DFT results

CaCu$_{4}$In [F-43m, No. 216], neutral calcium vacancy (V$_{\mathrm{Ca}}$), 24-atom cell by HSE12 → electronic DOS in a window of about ±0.4 eV centered on the Fermi energy 0.349 states/eV per atom
Hf$_{3}$V$_{2}$Ge$_{3}$ [P6$_{3}$/mcm, No. 193], tantalum substitutional on hafnium (Ta$_{\mathrm{Hf}}$), 1 in 12 by PBEsol → electronic DOS in a window of about ±0.4 eV centered on the Fermi energy 0.637 states/eV per atom
Fe$_{7}$GaAl$_{4}$ [P-3m1, No. 164] by HSE06 (remark: doubtful: the run may have ended in a false, metastable or unconverged electronic or spin state) → electronic DOS in a window of about ±0.4 eV centered on the Fermi energy 0.310 states/eV per atom, spin polarisation near the Fermi level -41.66 %, maximum local spin moment 2.876 μ_B
V3Sn [P4/mmm], As substituting for Sn, 1 in 8 by r2SCAN → electronic DOS in a window of about ±0.4 eV centered on the Fermi energy 0.851 states/eV per atom
LaNiAl4Ge2 [R-3m], neutral La vacancy, 32-atom cell by HSE06 → electronic DOS in a window of about ±0.4 eV centered on the Fermi energy 0.273 states/eV per atom
α-titanium [P6$_{3}$/mmc, No. 194] by HSEsol → electronic DOS in a window of about ±0.4 eV centered on the Fermi energy 0.672 states/eV per atom
V$_{5}$RhSi$_{2}$ [P-4m2, No. 115] by PBEsol → electronic DOS in a window of about ±0.4 eV centered on the Fermi energy 0.673 states/eV per atom
Ti6InBi [Pm-3], neutral He interstitial, 32-atom cell by HSEsol → electronic DOS in a window of about ±0.4 eV centered on the Fermi energy 1.089 states/eV per atom
WTiMo2Te8 [P-6m2], Sb substituting for Te (site 1 of 4), 1 in 24 by HISS → electronic DOS in a window of about ±0.4 eV centered on the Fermi energy 0.191 states/eV per atom
trivanadium tetrasulfide [P6$_{3}$/m, No. 176] by rev-vdW-DF2 → electronic DOS in a window of about ±0.4 eV centered on the Fermi energy 0.572 states/eV per atom
Ti12AgZn3 [P4/mmm], neutral Ti vacancy (site 4 of 5), 32-atom cell by LDA → electronic DOS in a window of about ±0.4 eV centered on the Fermi energy 1.400 states/eV per atom
HfZr$_{5}$P$_{6}$ [C2/m, No. 12] by r2SCAN → electronic DOS in a window of about ±0.4 eV centered on the Fermi energy 0.495 states/eV per atom
La$_{2}$Zn$_{5}$Al$_{3}$ [C222, No. 21] by MS1 → electronic DOS in a window of about ±0.4 eV centered on the Fermi energy 0.411 states/eV per atom
Y$_{3}$PtAl$_{3}$Si$_{2}$ [P-62m, No. 189] by HSE06 → electronic DOS in a window of about ±0.4 eV centered on the Fermi energy 0.309 states/eV per atom
Ti$_{3}$Ge [Pm-3n, No. 223], neutral titanium vacancy (V$_{\mathrm{Ti}}$), 32-atom cell by r2SCAN+SOC → electronic DOS in a window of about ±0.4 eV centered on the Fermi energy 1.258 states/eV per atom
Cu$_{2}$C$_{3}$S$_{3}$ [P-1, No. 2], silver substitutional on copper (Ag$_{\mathrm{Cu}}$) (site 3 of 3), 1 in 8 by PBEsol (remark: doubtful: the average over energy may be far from the value at the Fermi level itself, and can even change the other way) → electronic DOS in a window of about ±0.4 eV centered on the Fermi energy 0.209 states/eV per atom